Q: What does r2SCAN+rVV10 give for a short-circuited metal-ferroelectric-metal capacitor of P4mm PbZr0.5Ti0.5O3(001) with MoO2-terminated SrMoO3(001) as the metal (17 cation planes thick, ending in PbO, ordered alloy, cubic perovskite SrMoO3 strained to fit the film, abrupt single-domain model, at the interface that the polarization points toward) (remark: not checked against measurements)?
A: The number of contacts per unit area between film Pb and electrode Sr atoms is 6.3 per nm², the d_min(Pb_film–Sr_electrode) is 3.86 angstrom and the mean interfacial bond length between film Pb and electrode Sr is 3.86 angstrom.